Simulation summary

Formula & Symmetry & Case & Method & Remark & Result \\
\hline
AsNO & Cc, monoclinic & - & evGW0@r2SCAN & - & computed Eg 5.06 eV \\
HfNbTi2C4 & P2/m & - & optB88-vdW & doubtful: it includes the strain energy of another functional's geometry & formation enthalpy -0.97 eV/atom \\
Mg2InSc3Cu6 & Immm & - & GGA-PBEsol & - & DOS near EF (about ±0.4 eV) 0.555 states/eV per atom; shear modulus (VRH average) 44.18 GPa; aggregate Young's modulus Y (VRH) 114.9 GPa; maximum phonon frequency at Γ (simulation cell) 285.0 1/cm; mixing enthalpy with respect to Fm3̄m MgScCu₂ and Fm3̄m InScCu₂ 2.356 meV per atom; ν (Hill average) 0.300 \\
Fe3GaAl2 & P4/mmm & - & GGA-PBEsol & - & formation enthalpy -0.28 eV/atom \\
Li2GaVO4 & I-4 & - & GGA-PBEsol & - & C44 57.79 GPa; ν (Hill average) 0.325; polycrystalline longitudinal sound velocity 5.958 km/s; polycrystalline transverse sound velocity 3.032 km/s; Debye temperature ΘD from the average sound velocity 454.8 K \\
Al₇Sb & P6̄m2, hexagonal & - & MACE-MPA-0 (machine-learned potential) & - & formation enthalpy 0.13 eV/atom \\
SnC₅Si₂ & Amm2, orthorhombic & - & GGA-PBEsol & - & lowest zone-center optical phonon frequency (negative if imaginary) 65.57 1/cm \\
IrNi & Pmmn, orthorhombic & keeping the IrRh lattice & GGA-PBEsol & - & DOS near EF (about ±0.2 eV) 1.512 states/eV per atom; average Fermi velocity 2.426 10⁵ m/s; isotropically averaged Drude plasma energy 4.961 eV; bulk resistivity × MFP, directional mean 6.517 10⁻¹⁶ Ω m² \\